{"formula": "Sr2MgWO6", "sg": "I4/m", "case": "(100) surface, 8.4 Å film", "xc": "DFT-PBE", "avg. NN distance r_NN [Å]": 2.000, "geometric slab thickness excluding atomic radii [Å]": 7.943, "minimum nearest-neighbour distance [Å]": 1.814}
{"formula": "InGaSSe", "sg": "P3m1", "case": "sheet, 1 layer", "xc": "PBE+D3(BJ)", "avg. NN distance r_NN [Å]": 2.514, "thickness between the outermost atoms [Å]": 5.051, "a-axis lattice constant [Å]": 3.799}
{"formula": "elemental rhodium", "case": "(1 1 1) slab, film 8.7 angstroms in thickness", "xc": "DFT-PBEsol", "avg. NN distance r_NN [Å]": 2.644, "geometric slab thickness excluding atomic radii [Å]": 6.444, "minimum nearest-neighbour distance [Å]": 2.644}
{"formula": "ordered W0.5Mo0.5Si2", "sg": "C2/m", "case": "(1 0 0) slab, film 7.8 angstroms in thickness", "xc": "DFT-PBEsol", "avg. NN distance r_NN [Å]": 2.533, "geometric slab thickness excluding atomic radii [Å]": 6.308, "minimum nearest-neighbour distance [Å]": 2.522}
{"formula": "skippenite (Bi2Se2Te)", "sg": "R-3m", "case": "sheet, 1 layer", "xc": "PBE+D3(BJ)", "avg. NN distance r_NN [Å]": 2.943, "thickness between the outermost atoms [Å]": 7.319, "a-axis lattice constant [Å]": 4.205}
{"formula": "TaAl", "sg": "R-3m", "case": "(11-20) slab, film 7.3 angstroms in thickness", "xc": "DFT-PBE", "avg. NN distance r_NN [Å]": 2.786, "geometric slab thickness excluding atomic radii [Å]": 5.689, "minimum nearest-neighbour distance [Å]": 2.719}
{"formula": "In4TeSeS2", "sg": "Cm", "case": "sheet, 1 layer", "xc": "r2SCAN+D3(BJ)", "avg. NN distance r_NN [Å]": 2.583, "thickness between the outermost atoms [Å]": 5.610, "a-axis lattice constant [Å]": 4.021, "cell parameter along the b axis [Å]": 6.915}
{"formula": "MnP-type platinum monosilicide", "case": "(0 1 0) slab, film 7.2 angstroms in thickness", "xc": "DFT-PBEsol", "avg. NN distance r_NN [Å]": 2.377, "geometric slab thickness excluding atomic radii [Å]": 5.381, "minimum nearest-neighbour distance [Å]": 2.350}
{"formula": "Janus PtSSe", "sg": "P3m1", "case": "2D sheet, number of layers: 2", "xc": "PBE+D3(BJ)", "avg. NN distance r_NN [Å]": 2.445, "thickness between the outermost atoms [Å]": 7.415, "mean interlayer distance [Å]": 4.868}
{"formula": "carborundum", "sg": "P3m1", "case": "(11-20) slab, film 4.6 angstroms in thickness", "xc": "DFT-PBEsol", "avg. NN distance r_NN [Å]": 1.684, "geometric slab thickness excluding atomic radii [Å]": 3.139, "minimum nearest-neighbour distance [Å]": 1.382}
{"formula": "NiAs-type chromium(II) telluride", "sg": "P6_3/mmc", "case": "(11-20) slab, film 6.2 angstroms in thickness", "xc": "DFT-PBE", "avg. NN distance r_NN [Å]": 2.748, "geometric slab thickness excluding atomic radii [Å]": 4.215, "minimum nearest-neighbour distance [Å]": 2.741}
{"formula": "CaGa2", "sg": "P63/mmc", "case": "(10-10) surface, 7.8 Å film", "xc": "DFT-PBE", "avg. NN distance r_NN [Å]": 2.874, "geometric slab thickness excluding atomic radii [Å]": 6.797, "minimum nearest-neighbour distance [Å]": 2.722}